Simulation summary

We ran DFT-HSE06 on AuMo<sub>2</sub>Se<sub>4</sub> [Fd-3m] (same cell size and shape as Cr<sub>2</sub>AuSe<sub>4</sub>) and found that its density of states within about 0.4 eV of the Fermi level is 0.302 states/eV per atom, its spin polarisation near the Fermi level is 89.43 % and its largest spin moment on one atom is 2.207 μB. We ran DFT-r2SCAN on MnNb<sub>2</sub>Te<sub>4</sub> [C2/m] (parallel spins) and found that its density of states within about 0.4 eV of the Fermi level is 0.383 states/eV per atom, its spin polarisation near the Fermi level is 19.09 % and its largest spin moment on one atom is 4.267 μB. When Ni<sub>7</sub>Pd<sub>2</sub>Fe<sub>2</sub>Mn [Pmm2] (biaxially strained by +3% in the (001) plane, cell otherwise fixed) is calculated with rMS-RPBEl, the density of states within about 0.4 eV of the Fermi level is 0.645 states/eV per atom, the spin polarisation near the Fermi level is -49.62 % and the largest spin moment on one atom is 3.742 μB. When CrNb<sub>2</sub>Ta<sub>3</sub>C<sub>6</sub> [P3m1] ([1-100] axis strained by -4.5%, remaining dimensions unchanged) is calculated with DFT-PBEsol, the density of states within about 0.4 eV of the Fermi level is 0.399 states/eV per atom, the spin polarisation near the Fermi level is 16.25 %, the largest spin moment on one atom is 1.380 μB, the energy relative to the unstrained cell is 43.57 meV/atom and the uniaxial stress, positive in tension is -30.29 GPa.